{"compound": "layer of (100)-oriented o-Hf0.5Zr0.5O2 with an amorphous SiO2 underlayer", "system": "Si atom (bonded to 3 O at 1.60 to 1.64 Å and 1 Si at 2.42 Å; 1.3 Å from the defect's centre; 3.5 Å into the amorphous SiO2 from the interface) at an O vacancy (charge 0; 3.3 Å into the amorphous SiO2 from the interface) in a stack", "method": "PBEsol ΔSCF on HSE06 geometries", "remark": "atoms' shifts narrowly missed their lab check; one small model of the interface; the alloy is an ordered stand-in; the frozen core made Si's shifts 12% too large in test molecules", "Si 2p BE shift (reference: mean peak position inside the amorphous SiO2, defect absent) [eV]": -0.46, "Si 2p initial-state shift with respect to the average binding energy in the interior of the amorphous SiO2 without the defect [eV]": 0.03, "Si 2p CLS, screening part (ref. mean line inside defect-free a-SiO2) [eV]": -0.49}
{"compound": "clean Ru(0001)", "system": "ordered monolayer of the sulfonic acid C12H26O3S (R-SO3H → RSO3* + ½ H2, R = dodecyl), 3.97 molecules per nm², 1 per cell", "method": "rev-vdW-DF2", "remark": "not checked against measurements", "monolayer formation energy per molecule from the uncoated substrate and the vapor (negative values favorable) [eV]": -2.69, "area-normalized reaction energy with respect to the uncoated substrate and the vapor (negative values favorable) [eV/nm²]": -10.7, "work function of the surface without the monolayer [eV]": 5.34}
{"compound": "hydroxylated monoclinic ZrO2(-111), with 4.5 bridging OH per nm², carrying the product of O-H* + Ru(tmm)(CO)3 → O-Ru(CO)3(tmm·H)*", "system": "reaction Ru(CO)3(tmm·H)* + H2 → Ru(CO)2(tmm·H)(H2)* + CO, 1.33 nm² cell, gas at 10 Pa", "method": "transition-state theory on ωB97M-V//r2SCAN+rVV10", "remark": "not checked against measurements; a lower path may exist; the ligand could probably leave far faster unaided", "log10 of the net turnover frequency in s⁻¹ at 150 °C, neglecting competing reactions": -4.7, "log10 of the net turnover frequency in s⁻¹ at 250 °C, neglecting competing reactions": -2.8, "log10 of the net turnover frequency in s⁻¹ at 350 °C, neglecting competing reactions": -1.5, "log10 of the net turnover frequency in s⁻¹ at 450 °C, neglecting competing reactions": -0.5}
{"compound": "cubic BAs", "system": "Sb replacing As, neutral, 1e20 defects/cm³", "method": "PBEsol (partly with r2SCAN force constants) + T-matrix and Boltzmann transport", "remark": "the same calculation in r2SCAN missed its lab check", "k_L (T = 300 K, boundary scattering length 20 nm) [W/(m K)]": 20.4, "k_L (T = 300 K, boundary scattering length 100 nm) [W/(m K)]": 62.4, "k_L (T = 300 K, boundary scattering length 1000 nm) [W/(m K)]": 139}
{"compound": "bare α-Al2O3 (0001) substrate", "system": "intact adsorbed SiH2(NEt2)2, coverage 0.73 per nm²", "method": "r2SCAN on r2SCAN+rVV10 geometries", "remark": "partly dissociated, with a bond stretched by over 18%", "vacuum-level shift upon adsorption (vs. the adsorbate-free surface) [eV]": -0.45}
{"compound": "TiO2 in the rutile structure", "system": "(111) film strained 50% of the way to the lattice of IrO2, space group C2/m, the ideal rutile cell's axes a ≤ b, single domain at 0 K and fixed strain", "method": "r2SCAN+rVV10 with PBEsol's Born charges and ε∞", "remark": "this method missed its lab check; its symmetry isn't settled; undoped rutile TiO2 comes out much too soft", "static relative permittivity ε_r (lowest principal value)": 122, "intermediate principal static dielectric constant": 220, "maximum static dielectric eigenvalue ε_max": 418}
{"compound": "AlN:Zn,O (layered hexagonal, planarity enforced, Zn = 2.08% of cations, O = 2.08% of anions)", "system": "stress-free, one quasi-random Al47ZnN47O cell", "method": "PBEsol", "remark": "not checked against measurements", "energy difference from the wurtzite phase, E − E_wurtzite [meV per formula unit]": 187.4}
{"compound": "polar orthorhombic (Pca21) Hf0.5Zr0.5O2 with Gd on 6.25% of the cation sites, Si on 3.12% of the cation sites and compensating vacancies on 1.56% of the O sites", "system": "stress-free, one quasi-random Zr15Hf14Gd2SiO63 cell, uniform polarization reversal through the tetragonal structure", "method": "PBEsol", "remark": "the same calculation in r2SCAN+rVV10 missed its lab check; real films switch at far lower fields", "intrinsic coercive field from the maximum slope of the switching path, forward [MV/cm]": 7.8, "intrinsic coercive field from the maximum slope of the switching path, backward [MV/cm]": 5.4}